Task: estimate the r2SCAN+SOC result for L12 TaRh$_{3}$ (-3.6% [110] uniaxial strain).
Answer: DOS near E$_{F}$ (about ±0.2 eV) 0.487 states/eV per atom, Fermi-surface average of v$_{F}$ 5.581 10⁵ m/s, strain-induced change in total energy 29.31 meV/atom and σ$_{uniaxial}$ (tensile > 0) -18.87 GPa

Task: estimate the HISS+SOC result for PdGeTe (Pmn21).
Answer: DOS near E$_{F}$ (about ±0.2 eV) 0.242 states/eV per atom

Q: What does GGA-PBEsol give for MoCu$_{3}$ (P4/mmm) (at the lattice parameters of TaCu$_{3}$)?
A: The DOS near E$_{F}$ (about ±0.2 eV) is 0.648 states/eV per atom, the Fermi-surface average of v$_{F}$ is 4.499 10⁵ m/s, the direction-averaged Drude plasma frequency is 6.181 eV, the ħω_p,ab is 6.839 eV, the intraband plasma frequency ω$_{p}$ (E ∥ c) is 4.589 eV and the direction-averaged resistivity scaling figure of merit (ρ$_{0λ}$) is 7.646 10⁻¹⁶ Ω m².

Task: estimate the GAM result for Ba$_{2}$Ta$_{2}$Se$_{2}$OF$_{2}$ (I4/mmm) (at the lattice parameters of Ba$_{2}$V$_{2}$Se$_{2}$OF$_{2}$).
Answer: DOS near E$_{F}$ (about ±0.2 eV) 0.422 states/eV per atom

Q: What does PBEsol+SOC give for Co$_{3}$CuAl$_{2}$ (P4mm) (under biaxial strain of -3% in the (001) plane)?
A: The DOS near E$_{F}$ (about ±0.2 eV) is 0.765 states/eV per atom, the highest spin magnetic moment among all atomic sites is 1.307 Bohr magnetons and the largest magnitude of the atomic orbital moment μ$_{L}$ is 0.048 Bohr magnetons.

Q: What does optB86b-vdW give for 1T-niobium ditelluride (+1.5% [11$\bar{2}$0] uniaxial strain)?
A: The DOS near E$_{F}$ (about ±0.2 eV) is 0.691 states/eV per atom, the Fermi-surface average of v$_{F}$ is 4.244 10⁵ m/s, the strain-induced change in total energy is 1.608 meV/atom and the σ$_{uniaxial}$ (tensile > 0) is 1.352 GPa.

Q: What does DFT-LDA give for Ca2Os2Ge2C (C2/m)?
A: The DOS near E$_{F}$ (about ±0.2 eV) is 0.350 states/eV per atom.

Task: estimate the r2SCAN+D4 result for Li$_{2}$CuBi (F$\bar{4}$3m).
Answer: DOS near E$_{F}$ (about ±0.2 eV) 0.007 states/eV per atom

Task: estimate the BEEF-vdW result for RuAu (P-3m1).
Answer: DOS near E$_{F}$ (about ±0.2 eV) 0.848 states/eV per atom, Fermi-surface average of v$_{F}$ 4.406 10⁵ m/s, direction-averaged Drude plasma frequency 5.806 eV, ħω_p,ab 6.634 eV, intraband plasma frequency ω$_{p}$ (E ∥ c) 3.618 eV and direction-averaged resistivity scaling figure of merit (ρ$_{0λ}$) 8.021 10⁻¹⁶ Ω m²

Q: What does AM05 give for PdCuSb2 (P-3m1) (on the lattice of PdAuSb2)?
A: The DOS near E$_{F}$ (about ±0.2 eV) is 0.391 states/eV per atom and the Fermi-surface average of v$_{F}$ is 7.413 10⁵ m/s.

Q: What does GGA-PBEsol give for PtBiTe (Pmn2$_{1}$) (at the lattice parameters of PtSbTe)?
A: The DOS near E$_{F}$ (about ±0.2 eV) is 0.505 states/eV per atom.

Task: estimate the SOGGA result for Ta$_{3}$B$_{4}$ (Immm).
Answer: DOS near E$_{F}$ (about ±0.2 eV) 0.261 states/eV per atom

Q: What does HSEsol give for Ta$_{5}$Co (Cmmm)?
A: The DOS near E$_{F}$ (about ±0.2 eV) is 0.534 states/eV per atom, the spin polarization near E$_{F}$ is -3.30 % and the highest spin magnetic moment among all atomic sites is 1.772 Bohr magnetons.

Q: What does DFT-LDA give for MgPd$_{2}$Ga (P4/mmm)?
A: The DOS near E$_{F}$ (about ±0.2 eV) is 0.387 states/eV per atom.

Q: What does r²SCAN give for La$_{2}$Cu$_{2}$I (P$\bar{6}$m2)?
A: The DOS near E$_{F}$ (about ±0.2 eV) is 0.680 states/eV per atom, the direction-averaged Drude plasma frequency is 2.627 eV, the ħω_p,ab is 3.175 eV, the direction-averaged resistivity scaling figure of merit (ρ$_{0λ}$) is 25.78 10⁻¹⁶ Ω m² and the resistivity–mean free path product in the basal plane is 17.76 10⁻¹⁶ Ω m².

Task: estimate the HSE result for Cu$_{3}$Si$_{2}$ (R$\bar{3}$m) ([0001]–[1$\bar{1}$00] shear strain: +3.38%).
Answer: DOS near E$_{F}$ (about ±0.2 eV) 0.238 states/eV per atom, strain-induced change in total energy 2.212 meV/atom and shear stress 1.662 GPa